DFT results

* an extra Co atom in amorphous GeSe, charge +3, Fermi level at mid-gap, mean over cells' lowest sites: r2SCAN+rVV10 on r2SCAN geometries (remark: not checked against measurements; a learned potential made the glass) solution energy referenced to bulk Co 0.66 eV, solution energy relative to a free Co atom -4.23 eV
* interstitial Fe impurity in hydrogenated silicon nitride dielectric (amorphous SiN:H, [H] = 20 at.%), q = +1 e, Fermi level in mid-gap, arithmetic mean over the global-minimum sites of the cells: PBEsol on r2SCAN geometries (remark: not checked against measurements; the glass is a bond-switching model; the glass settled further in some cells) solution energy referenced to bulk Fe 2.54 eV, solution energy relative to a free Fe atom -3.12 eV
* an extra Ir atom in organosilicate glass (SiCOH) with CH2 as a quarter of its bridges, charge 0, mean over cells' lowest sites: HSE06 on r2SCAN geometries (remark: not checked against measurements; the glass is a bond-switching model) solution energy relative to a free Ir atom -2.82 eV
* Ta5N6 (P6_3/mcm), Fe_i: RPBE on r2SCAN geometries (remark: not checked against measurements) solution energy of Fe relative to bulk Fe 2.72 eV
* TiC (Fm-3m), Bi_C: RPBE on r2SCAN geometries (remark: not checked against measurements) Bi impurity formation energy, referenced to bulk Bi and diamond 7.97 eV
* RuSi (Pm-3m), Mo_i: PBEsol on r2SCAN geometries (remark: not checked against measurements; it pushes an atom of Ru off its site) solution energy of Mo relative to bulk Mo 7.79 eV
* RhSi (Pnma), Hf_Si: optB86b-vdW on r2SCAN geometries (remark: not checked against measurements) heat of solution of hafnium (references: bulk Hf and bulk Si) 1.17 eV
* TaB2 (P6/mmm), Ti_i: r2SCAN (remark: not checked against measurements; the ideal crystal is unstable in this method; it pushes an atom of B off its site) solution energy of Ti relative to bulk Ti 9.26 eV